DFT results

* gaseous TeCl4, name: tellurium tetrachloride: ωB97X-D3(BJ) shortest center-to-ligand Te-Cl distance 2.278 Å, maximum Te–Cl distance (central atom to ligand) 2.412 Å, θ_min(Cl–Te–Cl) 88 °, max. bond angle Cl-Te-Cl 175 °